Q: What does r²SCAN give for trigonal Pb3Sn3S4Se2 (space group #156) (+2% axial strain in the [0001] direction)?
A: The mean ε_trans is -0.511 %.

Q: What does r²SCAN give for tetragonal PtNiCu2 (space group #123)?
A: The E_form is -0.07 eV/atom.

Q: What does PET-OMat-S (machine-learned potential) give for orthorhombic NbB4 (space group #71) (remark: without LO-TO splitting)?
A: The maximum zone-center phonon frequency (no LO-TO splitting) is 779 1/cm.

Q: What does r²SCAN give for tetragonal LiBSe2 (space group #122) (P = 3 GPa)?
A: The static dielectric constant ε0 is 7.6.

Q: What does r²SCAN give for tetragonal Nb2IrCu (space group #123) (remark: doubtful)?
A: The Fermi-surface average of vF is 4.197 10⁵ m/s.

Task: estimate the GGA-PBEsol result for monoclinic MgHfSiO5 (space group #9).
Answer: static dielectric constant ε0 11.7

Task: estimate the GGA-PBEsol result for tetragonal AcZn2PAs4 (space group #121).
Answer: calculated Eg 0.00 eV

Q: What does r²SCAN+SOC give for tetragonal CaSnTe2 (space group #123)?
A: The calculated Eg is 0.16 eV.